PBEsol, quasi-harmonic to first order gives TiP2 (titanium diphosphide) [#129] a mean linear thermal expansion at 300 K by PBEsol of 10.1 10⁻⁶/K, a mean linear thermal expansion from 300 to 1000 K by PBEsol of 11.3 10⁻⁶/K and a mean Grüneisen parameter at 300 K by PBEsol of 1.64.
DFT-r2SCAN predicts that BaZnF4 [Cmc21] has an energy above competing phases of 2 meV/atom.
DFT-HSE06 predicts that K2PdI4 (potassium tetraiodopalladate(II)) [#123] has a calculated least direct gap of 2.02 eV.
DFT-PBEsol gives Mg2HgCd [Pmm2] a phonon-limited resistivity at 300 K along the best direction of 6.23 μΩ cm, a ratio of the highest to the lowest resistivity by direction of 1.27, a phonon-limited resistivity at 77 K by Ziman's formula of 1.45 μΩ cm, a rise of the phonon-limited resistivity with temperature at 300 K of 0.35 % per K, a Drude lifetime of the electrons at 300 K of 12.1 fs and a plasma energy in PBEsol of 7.60 eV.